Simulation summary

## Al3CuNiPt (No. 160), aluminum-site tin (Sn_Al) (next to 3 Al, 3 Cu, 3 Ni and 1 Pt), 1-in-12 replacement
r2SCAN meta-GGA results
substitution energy E_sub: 0.4 eV

## BaSrNb2O6 (Fm-3m), Y substituting for Sr, 1 in 4
GGA-PBE results
remark: doubtful
substitution energy E_sub: 1.5 eV